Within PBEsol ΔSCF on r2SCAN+rVV10 geometries, a C atom (in a molecule with no bond to the surface; bonded to 2 H, O and C; one of 4 alike) of intact adsorbed Si(OEt)4 on α-cristobalite SiO2(101) with 2.4 OSiMe3 and 2.4 OH per nm² (coverage 0.61 per nm²) (remark: its lab check passed, but had no case like this; one of several forms of this termination) is found to have an E_B(C 1s) (adsorbate-free surface E_vac = 0, calibrated to one experimental line) of 291.28 eV.

Mn_i in cubic boron arsenide (F-43m) was studied in r2SCAN with HSE06 band edges (remark: a lower state may be missing), where its 0–0 transition energy for electron capture starting from charge state +1 equals 1.00 eV, its relaxation energy for electron capture in charge state +1 equals 0.07 eV and its photoluminescence linewidth at 300 K for recombination of a conduction-band electron with the defect in charge state +1 equals 0.14 eV.

Within RPBE//rev-vdW-DF2, the reaction Ni(iPr-amd)2* → Ni(iPr-amd)* + iPr-amd* on Al/Ni-terminated NiAl(110) precovered with 3.0 C2H5 per nm² (1.64 nm² cell, iPr-amd: N,N'-diisopropylacetamidinate) (remark: the surface itself rearranges; DFT didn't follow the whole path; the reactant is unbound in this method, so this means little) is found to have an E_TS − E_IS, with the adsorbed reactant as initial state of 0.24 eV.

The Al_Sn–Al_Sn center in cassiterite (tin dioxide) (charge 0, spin 1, about C1 symmetry, nucleus: Al with 6 O at 1.87 to 2.17 Å, part of the defect, 2.17 Å from the atom with the most spin) was studied in DFT-HSE06, where its ²⁷Al quadrupolar coupling constant equals -3.84 MHz, its η_Q equals 0.66, its atomic spin population (Voronoi partitioning) equals -0.007 electrons, its local s-channel spin population (PAW-sphere projection) equals -0.001 electrons, its p contribution to the site's PAW-sphere spin magnetisation equals -0.003 electrons and its N_d↑ − N_d↓ in the atom's PAW sphere equals -0.001 electrons.